[HSE06 hybrid DFT] Cu₈Ge (I4/mmm, No. 139), (110) slab, 10.7 Å thick film (remark: doubtful: it includes the strain energy of another functional's geometry): surface energy = 1.50 J/m²
[DFT-LDA] LaYBi2 (R-3m), (11-20) surface, 6.8 Å film (remark: doubtful: it includes the strain energy of another functional's geometry): surface energy = 1.12 J/m²